Computed values

Task: estimate the binary-encounter-Bethe (BEB) theory on Hartree-Fock orbitals with an ωB97M-V threshold result for gaseous PCl2(OEt) (name: dichloro(ethoxy)phosphine) (remark: not checked against measurements).
Answer: total ionization cross section at an incident electron energy of 12 eV 0.290 Å², total ionization cross section at an incident electron energy of 15 eV 1.52 Å², total ionization cross section at an incident electron energy of 20 eV 4.84 Å², total ionization cross section at an incident electron energy of 30 eV 9.88 Å², total ionization cross section at an incident electron energy of 50 eV 14.2 Å² and total ionization cross section at an incident electron energy of 70 eV 15.2 Å²

Task: estimate the LAK on r2SCAN geometries result for a Zn atom (neighbours O at 1.91, 1.92 and 2.10 Å; nearest metal Zn at 2.78 Å; 1.91 Å from the defect) at an O vacancy (charge +1; the missing O was bonded to 1 In and 2 Zn; nearest metals Zn at 1.9 Å, Zn at 1.9 Å, In at 2.1 Å, Zn at 3.3 Å and Zn at 3.4 Å) in amorphous In-Zn oxide (In:Zn = 1:2) (remark: not checked against measurements; a learned potential made the glass; the isotropic part lacks core polarization; this form is never the stable one in HSE06).
Answer: ⁶⁷Zn isotropic hf coupling 117 MHz, smallest-magnitude ⁶⁷Zn A-tensor principal component 110 MHz, principal ⁶⁷Zn hyperfine coupling constant of intermediate magnitude 111 MHz and principal ⁶⁷Zn hyperfine coupling constant of largest magnitude 131 MHz

Q: What does PBEsol give for SrNiGe2 (Cmcm) (r2SCAN structure, axes c < a < b)?
A: The ρλ along the a axis at constant λ is 13.1 ×10⁻¹⁶ Ω m², the b-axis ρ₀λ figure of merit in the constant-mean-free-path approximation is 24.0 ×10⁻¹⁶ Ω m², the c-axis ρ₀λ figure of merit in the constant-mean-free-path approximation is 9.41 ×10⁻¹⁶ Ω m² and the resistivity times electron mean free path (same λ for all states, from the directional mean of the conductivity) is 13.4 ×10⁻¹⁶ Ω m².

Task: estimate the DD-PBE0 on HSE06 geometries result for the oxygen self-interstitial (O(i)) in m-HfO2 (charge -1, spin 1/2, about C1 symmetry, nucleus: Hf with 8 O at 2.06 to 2.31 Å, 2.1 Å from the atom with the most spin) (remark: this charge is never the stable one).
Answer: N↑ − N↓ in the atom's Voronoi cell -0.015 electrons